Calculated properties

1. Ti4SiN2 in Cmcm, No. 63: r2SCAN, for its lowest face surface energy 1.69 J/m², work function 3.83 eV
2. Rh2TeO6 in Pnnm: r2SCAN+U, for its lowest face surface energy 1.04 J/m², ionisation energy of the face 6.44 eV
3. LiCaNi2P2 in P-3m1, No. 164: r2SCAN+rVV10, for its lowest face surface energy 1.08 J/m², work function 3.90 eV
4. Hf2N2Se in P-3m1, No. 164: r2SCAN, for its lowest face surface energy 0.96 J/m², ionisation energy of the face 6.22 eV
5. Ag3Al4 in R-3m, No. 166: LDA, for its lowest face surface energy 0.94 J/m², work function 4.47 eV